InAl2Sb3(010) surface (space group Cc, monoclinic), 6.7 Å film / r²SCAN+D3(BJ) / ionisation energy 5.00 eV
La3Pt4Ge2 (space group C2/m, monoclinic) / MACE-MPA-0 (machine-learned potential) (remark: without LO-TO splitting) / top zone-centre optical mode 201 cm^-1
LiMgBN2 (space group I-4m2, tetragonal), neutral vacant Mg site, 45-atom cell / DFT-PBEsol (remark: doubtful) / M_tot per cell 0.500 μB / maximum local spin moment 0.034 μB
Zr3CN2 (space group P-6m2, hexagonal), O incorporated on the C sublattice, 1 in 6 / DFT-PBEsol / substitution energy E_sub -4.57 eV
Y8GaGe3Te4 (space group R-3m, rhombohedral), Si incorporated on the Ge sublattice, 1 in 6 / MACE-MPA-0 (machine-learned potential) / substitution energy E_sub 0.38 eV
Mg2HfIn (space group P4/mmm), Ge substituting for In, 1 in 8 / DFT-PBEsol / electronic DOS in a window of about ±0.4 eV centered on the Fermi energy 0.434 states/eV per atom
MnPdS2(10-10) surface (space group R-3m, rhombohedral), 4.5 Å film / HISS / maximum local spin moment 4.083 μB
BaPt4Pd8 (space group C2/m, monoclinic), neutral Pt self-interstitial, 26-atom cell, from the pure elements / DFT-HSE06 (remark: doubtful: it includes the strain energy of another functional's geometry) / defect formation energy 1.91 eV